Computed values

compound	space group	system	theory	result
MgYPdAu	F-43m	-	HSE06	mean density of states in a window of roughly ±0.2 eV centred on E_F 0.543 states/eV per atom; average band velocity magnitude at E_F 7.695 10⁵ m/s
SnPd5	C2/m	biaxial ε_∥ = -1.5%, (010) plane	OFR2	mean density of states in a window of roughly ±0.2 eV centred on E_F 0.655 states/eV per atom